Computed values

* a-In-Ga-O (cation ratio In:Ga = 2:1), In atom (bonded to 6 O; 3.72 Å from the defect) at an O vacancy holding two H (charge 0; as two H on metals; the missing O was bonded to 3 In and 1 Ga; nearest metals Ga at 1.9 Å, In at 2.2 Å, In at 2.3 Å, In at 2.5 Å and In at 3.4 Å): LAK on r2SCAN geometries (remark: such values missed their lab check, which had only other elements; a learned potential made the glass) ¹¹⁵In nuclear quadrupole coupling constant (C_Q) 94 MHz
* gaseous [Cd(OEt)2]2: PBE0-D3(BJ) closest Cd-O separation between the central atom and its ligands 2.001 Å, longest Cd-O bond length, centre to ligand 2.151 Å, intrinsic atomic orbital partial charge on the central cadmium 1.45 e, Q_Bader of the central Cd 1.25 e, intramolecular distance between the two central atoms 3.349 Å